Calculated properties

Task: estimate the PBEsol result for the PdNiAu$_{2}$Sn$_{6}$(010) surface (P2$_{1}$/c, monoclinic) (6.4 Å film).
Answer: calculated bandgap energy 0.00 eV

Task: estimate the PBEsol result for La$_{3}$CoGa$_{3}$Sn$_{2}$ (P-62m, hexagonal).
Answer: calculated bandgap energy 0.00 eV

Q: What does HSE06 give for AgCuIn$_{4}$ (P4/mmm, tetragonal)?
A: The calculated bandgap energy is 0.00 eV.

Q: What does HSE06 give for a film, in (001) orientation, of AgFeO$_{2}$ (about 10 Å thick (on the ordered crystal's own axes), with Cu for the outermost Ag)?
A: The calculated bandgap energy is 0.00 eV.

Task: estimate the vdW-DF-cx result for the VNi$_{3}$(0001) surface (P6$_{3}$/mmc, hexagonal) (8.2 Å film).
Answer: calculated bandgap energy 0.00 eV

Q: What does HSEsol give for the (010) surface of CuGa2AsSe2 (Cmc21) (10.3 Å film)?
A: The calculated bandgap energy is 1.60 eV.

Task: estimate the HSE12s result for the RuRhAlSi(110) surface (F-43m, cubic) (10.4 Å film).
Answer: calculated bandgap energy 0.00 eV

Q: What does HSE06 give for Rh$_{3}$Sn$_{4}$ (P-1, triclinic)?
A: The calculated bandgap energy is 0.00 eV.

Task: estimate the HSE06 result for the HfNi$_{2}$B$_{2}$(100) surface (I4/mmm, tetragonal) (6.8 Å film).
Answer: calculated bandgap energy 0.00 eV

Task: estimate the HSE06 result for Sr$_{6}$SnGeO$_{2}$ (Imm2, orthorhombic).
Answer: calculated bandgap energy 0.45 eV

Task: estimate the AM05 result for RbNaLiAsCl$_{6}$ (R3, rhombohedral).
Answer: calculated bandgap energy 3.68 eV

Task: estimate the r2SCAN result for the (10-10) surface of ThPtAl (P-62m) (6.2 Å film).
Answer: calculated bandgap energy 0.00 eV